Q: What does r2SCAN+rVV10 give for the reaction O-[C3H9Si]* + MoO2Cl2 → O-MoO2Cl* + [C3H9Si]Cl at a full inhibitor layer of hexamethyldisilazane (bound by SiMe3(NHSiMe3) + H* → SiC3H9* + SiC3H11N; 2.8 per nm²), less one molecule per cell, on OH-terminated amorphous SiO2 (4.1 OH nm⁻²) (slab cell with a surface area of 1.45 nm²) (remark: not checked against measurements; one patch of a glass that a learned potential made; the slab has a lower form)?
A: The TS energy relative to separated reactants is 0.93 eV, the activation barrier from the adsorbed state is 1.45 eV, the energy of the adsorbed products relative to the separated reactants is -0.43 eV and the net reaction energy with reactants and products at infinite separation is 0.21 eV.